Calculated properties

| Crystal | Space group | Functional | Formation energy per atom [eV per atom] |
|---|---|---|---|
| Zr₄HfCN₄ | Imm2 | PBEsol | -1.79 |